2H-CuScO$_{2}$(11$\bar{2}$0) slab (No. 194), d$_{slab}$ = 4.9 Å by r²SCAN+D3(BJ) -> valence band maximum below the vacuum level 4.14 eV
B4N3P (R-3m), sheet, 2 layers by HSE06@PBE -> valence band maximum below the vacuum level 6.74 eV
Cd2SeTe (Pmn21), (100) surface, 8.9 Å film by LDA -> valence band maximum below the vacuum level 5.79 eV
rhombohedral Bi (R-3m), (11-20) surface, 6.9 Å film by PBEsol+D3(BJ) -> valence band maximum below the vacuum level 4.49 eV
lonsdaleite (carbon), (0001) facet, 6.2 Å thick hydrogen-passivated film by PBEsol -> valence band maximum below the vacuum level 3.51 eV
HfSiC$_{2}$(11$\bar{2}$0) slab (No. 186), d$_{slab}$ = 8.3 Å by PBE -> valence band maximum below the vacuum level 3.82 eV
ordered In$_{0.5}$Ga$_{0.5}$Se (No. 8), two-dimensional crystal, 2-layer-thick film by HSE06@PBE (remark: doubtful) -> valence band maximum below the vacuum level 5.89 eV
ScInN2, (11-20) film, about 7 Å thick by PBE -> valence band maximum below the vacuum level 4.59 eV
ordered Cs$_{0.5}$Rb$_{0.5}$F(11$\bar{2}$0) slab (No. 166), d$_{slab}$ = 8.4 Å by r2SCAN -> valence band maximum below the vacuum level 5.51 eV
α-quartz silicon(IV) oxide(10$\bar{1}$0) slab (No. 152), d$_{slab}$ = 15.9 Å by PBE -> valence band maximum below the vacuum level 7.43 eV; vs expt.: SiO2 (amorphous): ionisation energy 9.4 eV
alpha-quartz germanium(IV) oxide(0001) slab (No. 154), d$_{slab}$ = 9.5 Å by PBEsol -> valence band maximum below the vacuum level 8.18 eV
θ-aluminum(III) oxide(100) slab, d$_{slab}$ = 17.4 Å by r2SCAN -> valence band maximum below the vacuum level 7.18 eV
6H-ZnS (P63mc), (10-10) surface, 7.5 Å film by revPBE+D3 -> valence band maximum below the vacuum level 4.67 eV; vs expt.: ZnS (phase not stated): ionisation energy 7.6 eV
lanthanum lutetium oxide, (11$\bar{2}$0) thin film, roughly 8 angstroms thick, using the ordered phase's crystallographic axes, outermost lanthanum atoms replaced by scandium by PBE -> valence band maximum below the vacuum level 4.91 eV
příbramite (CuSbSe2) (Pnma), (010) surface, 4.0 Å film by r2SCAN -> valence band maximum below the vacuum level 5.06 eV; vs expt.: CuSbSe2 (Pnma): ionisation energy 4.88 eV (hydrazine solution-processed film)
ordered Rb$_{0.5}$Na$_{0.5}$Cl$_{0.5}$I$_{0.5}$(110) slab (No. 99), d$_{slab}$ = 6.5 Å by PBE -> valence band maximum below the vacuum level 5.92 eV